Computed values

Crystal, Symmetry, System, Functional, Result
Sc3As2Se, No. 12, -, r2SCAN, D(E) averaged from about 0.4 eV below to about 0.4 eV above EF 0.314 states/eV per atom
Hf3Mn8Al, P3m1, "neutral Hf vacancy (next to 4 Hf and 12 Mn), 36-atom cell", PBEsol, D(E) averaged from about 0.4 eV below to about 0.4 eV above EF 1.168 states/eV per atom; DOS spin polarization near EF 1.54 %